| crystal | case | method | remark | result |
|---|---|---|---|---|
| interstitial C near the interface of SiO2 on 4H-SiC(1-100) | 2.4 Å into the 4H-SiC from interface 1, bonded to 1 C + 2 Si at charge +2, bonded to 1 C + 3 Si at charge -2 | hybrid DFT (HSE06) | one site in one model; its depth differs with its charge | integrated spin density in charge state +1 1 μB; nearest-neighbor distance of the C atom, to C, charge state +1 1.309 Å; intrinsic atomic orbital (IAO) partial charge of C in charge state +1 -0.45 e; max. Hirshfeld spin per atom (C, q = +1) 0.30 μB |
| V_Ga near the HfO2/GaAs(110) interface | 3.3 Å from interface 2 on the GaAs side, lower GaAs (110) abutting HfO2, 4×As coordination | hybrid DFT (HSE06) | one site in one model; a broken-symmetry spin state | integrated spin density in charge state -1 0.00 μB; smallest As-As interatomic distance across the vacant site (charge state -1) 3.42 Å; max. Hirshfeld spin per atom (As, q = -1) 0.52 μB |
| gallium vacancy in the vicinity of the interface between a pseudomorphic Al0.5Ga0.5N layer and GaN(0001) | in GaN, 6.2 Å from interface 1 (GaN (0001), Ga face, against Al0.5Ga0.5N), 4 N neighbours | hybrid DFT (HSE06) | one site in one model | integrated spin density in charge state 0 3 μB; smallest N-N interatomic distance across the vacant site (charge state 0) 3.44 Å; max. Hirshfeld spin per atom (N, q = 0) 0.72 μB |
| P-for-In substitution near the interface of pseudomorphic In0.5Ga0.5As on InP(001) | 3.8 Å into the InP from interface 1, site bonded to 4 P | hybrid DFT (HSE06) | one site in one model | integrated spin density in charge state 0 0.00 μB; nearest-neighbor distance of the P atom, to P, charge state 0 2.281 Å; intrinsic atomic orbital (IAO) partial charge of P in charge state 0 0.17 e |
| Si dangling bond (backed by two O and one Si) with added S near the interface of SiO2 on Si(001) (model 2) | at a depth of 0.9 Å in amorphous SiO2 from interface 1 | hybrid DFT (HSE06) | one site in one model; the passivant also bonds to other atoms | integrated spin density in charge state -1 0.00 μB; shortest bond distance from the S atom, to a neighbouring Si, charge state -1 2.081 Å; intrinsic atomic orbital (IAO) partial charge of S in charge state -1 -0.58 e |
| missing oxygen atom with 2 added fluorine atoms near the interface of o-Hf0.5Zr0.5O2(100) on a-Al2O3 | at a depth of 0.0 Å in amorphous Al2O3 from interface 1 | hybrid DFT (HSE06) | one site in one model | integrated spin density in charge state +2 0.00 μB |
| O vacancy near the interface of HfO2/SiO2 on Si(001) (model 2) | 1.1 Å into the amorphous HfO2 from interface 3, the second SiO2/HfO2 interface, bonded to 2 hafnium and 1 silicon atoms | hybrid DFT (HSE06) | one site in one model | integrated spin density in charge state +2 0.00 μB; smallest Hf-Hf interatomic distance across the vacant site (charge state +2) 3.32 Å |
| V_O + NH complex near the a-HfO2/a-In2O3 interface | at a depth of 0.6 Å in amorphous In2O3 from interface 1 | hybrid DFT (HSE06) | one site in one model; the passivant doesn't stay bonded at the defect | integrated spin density in charge state +6 0.00 μB |
| extra magnesium atom in amorphous SiOₓ where x = 1.75 | charge +1 e, most stable site in each amorphous cell, cell-averaged | DFT (r2SCAN) | the glass is a bond-switching model | net spin magnetization 1 μB |
| near-interface carbon interstitial in Al2O3/4H-SiC(0001) | depth 1.1 Å in a-Al2O3 from interface 1 with the Si face (0001) of 4H-SiC, bonding 1Al+2O (charge +2) and 3Al+1O (charge -2) | hybrid DFT (HSE06) | one site in one model | integrated spin density in charge state +1 1 μB; shortest bond distance from the C atom, to a neighbouring O, charge state +1 1.169 Å; intrinsic atomic orbital (IAO) partial charge of C in charge state +1 0.05 e; max. Hirshfeld spin per atom (C, q = +1) 0.35 μB |
| V_O + NH complex near the a-SiO2/a-InGaZnO4 interface | at a depth of 0.7 Å in amorphous InGaZnO4 from interface 2 | hybrid DFT (HSE06) | one site in one model; the passivant doesn't stay bonded at the defect | integrated spin density in charge state +1 1 μB; max. Hirshfeld spin per atom (N, q = +1) 0.78 μB |
| an O vacancy with added H near the interface of HfO2 on Si(001) | 1.1 Å into the amorphous HfO2 from interface 1, the upper (001) face of Si against HfO2 | hybrid DFT (HSE06) | one site in one model; its depth differs with its charge | integrated spin density in charge state -1 0.00 μB; shortest bond distance from the H atom, to a neighbouring Si, charge state -1 1.774 Å; intrinsic atomic orbital (IAO) partial charge of H in charge state -1 -0.23 e |
| V_N defect in the interface region of Si3N4 on GaN(1-100) | d = 5.2 Å from interface 2 into a-Si3N4, local coordination 3 × Si | hybrid DFT (HSE06) | one site in one model; its rebonding leaves an atom further out short of a bond | integrated spin density in charge state +2 1 μB; smallest Si-Si interatomic distance across the vacant site (charge state +2) 3.11 Å; max. Hirshfeld spin per atom (Si, q = +2) 0.55 μB |